Si (space group Imma); r2SCAN; shortest Si–Si distance: 2.30 Å
CsNaMnS3 (space group Cmcm); r²SCAN+rVV10; shortest Mn–S bond length: 2.17 Å; shortest Na–S bond length: 2.66 Å; shortest Cs–S bond length: 3.38 Å
LaNiCuGa (space group R3m); r2SCAN; shortest Ni–Ga bond length: 2.44 Å; shortest Cu–Ga bond length: 2.51 Å; shortest La–Ni bond length: 2.81 Å
Al2S3 (space group C2/m); r2SCAN; shortest Al–S bond length: 2.35 Å
La2RhSn2 (space group C2/m); r2SCAN; shortest Rh–Sn bond length: 2.70 Å; shortest La–Rh bond length: 3.00 Å
LaIn2SnTe4 (space group P2/m); r²SCAN+rVV10; shortest La–Te bond length: 3.19 Å; shortest Sn–Te bond length: 3.21 Å; shortest In–Te bond length: 3.22 Å
Y4BiP2 (space group Cmcm); r²SCAN+rVV10; shortest Y–P bond length: 2.72 Å; shortest Y–Bi bond length: 3.09 Å
Al3Si (space group Pm-3m); r2SCAN; shortest Al–Al distance: 2.79 Å; shortest Al–Si bond length: 2.79 Å
CsNaMnBr4 (space group P21/m); r²SCAN+U+rVV10; shortest Mn–Br bond length: 2.47 Å; shortest Na–Br bond length: 2.86 Å; shortest Cs–Br bond length: 3.48 Å
Mg6PdGa2 (space group P-62m); r2SCAN; shortest Mg–Pd bond length: 2.67 Å; shortest Mg–Ga bond length: 2.88 Å
ZrNb4Ru5 (space group P4/mmm); r2SCAN; shortest Nb–Ru bond length: 2.73 Å; shortest Zr–Ru bond length: 2.81 Å
C5H11CuN3O3 (space group P-1); r²SCAN+rVV10; shortest N–H bond length: 1.01 Å; shortest C–H bond length: 1.09 Å; shortest C–N bond length: 1.31 Å; shortest C–O bond length: 1.35 Å; shortest Cu–N bond length: 1.91 Å